With ωB97M-V//ωB97X-D3(BJ), we obtain for the gas-phase dissociation GaMe2(CF3)⁺ → GaMe2⁺ + CF3 (remark: not checked against measurements) a 0 K dissociation energy of 0.21 eV. Calculations on the reaction CH3C(C)CH3* + O* → CH3C(C)CH2* + OH* on the Ru(0001) surface with harmonic transition-state theory on r2SCAN+rVV10//rev-vdW-DF2 (remark: the same calculation in rev-vdW-DF2 missed its lab check on barriers) yield a log10 of the site-normalized forward rate constant in s⁻¹ at unit coverages, 200 °C of -1.3, a log10 of the site-normalized forward rate constant in s⁻¹ at unit coverages, 300 °C of 1.2, a log10 of the site-normalized forward rate constant in s⁻¹ at unit coverages, 400 °C of 3.0 and a log10 of the reverse rate coefficient in s⁻¹ per surface site at 300 °C, for unit coverages of the reacting species of 4.5. Calculations on an adatom on Mo(110) (1.75 nm² surface cell) with r2SCAN+rVV10 yield a Φ of 4.55 eV. With r2SCAN meta-GGA, we obtain for an In atom (bonded to 5 O; 3.70 Å from the defect) at an O vacancy holding two H (charge 0; as two H on metals; the missing O was bonded to 4 Zn; nearest metals Zn at 1.9 Å, Zn at 2.0 Å, Zn at 2.1 Å, Zn at 2.1 Å and Zn at 3.7 Å) in amorphous In-Ga-Zn-O (In:Ga:Zn = 1:1:4) (remark: not checked against measurements; a learned potential made the glass; includes a lasting rearrangement of the glass; with the core hole its sign may differ) an initial-state indium 1s core-electron binding energy minus its mean value in the film without defects of -0.16 eV and an initial-state In 1s core-level binding energy shift relative to the same atom in the defect-free structure of -0.24 eV. With harmonic transition-state theory on RPBE//rev-vdW-DF2, we obtain for the reaction C2* → 2 C* on Si-terminated tetragonal WSi2(112) (remark: the surface itself rearranges) a log10 of the rate constant of the forward reaction in s⁻¹ at 200 °C of -6.2, a log10 of the rate constant of the forward reaction in s⁻¹ at 300 °C of -2.8, a log10 of the rate constant of the forward reaction in s⁻¹ at 400 °C of -0.4 and a log10 of the reverse rate coefficient in s⁻¹ per surface site at 300 °C, for unit coverages of the reacting species of 0.1. Calculations on dissociative electron attachment to gas-phase SnHF yielding H⁻ and SnF with B2GP-PLYP-D3(BJ)//ωB97X-D3(BJ) (remark: not checked against measurements) yield a thermochemical reaction threshold ΔE(0 K) of 1.95 eV. Calculations on the second transition state in the aqueous cleavage of the Zn-O bond of Zn(OH)(H2O)2-OZn(OH)(H2O)2 (a cluster model of an oxide of In, Ga, Zn or Sn, such as IGZO or ITO) by H3PO4 (3 further explicit waters, etchant at 1 mol/L, a path on which the metal first binds the new group; at this point: Zn-O breaks) with B3LYP-D4/C-PCM yield a distance between the central Zn and the leaving O of 2.886 Å and a magnitude of the imaginary vibrational frequency of 138 cm⁻¹. Calculations on the 180° DW on (11-20) in wurtzite-type AlN (armchair domain wall between opposite polarities, +3% biaxial strain transverse to the polar axis) with r2SCAN+rVV10 (remark: not checked against measurements) yield a γDW of 254.3 mJ/m², a barrier to domain-wall propagation by one step, whole wall moving together of 221.6 mJ/m², an electric field at which the barrier to whole-wall motion vanishes at 0 K of 20 MV/cm and a polarisation change across the domain wall of 241.7 μC/cm2.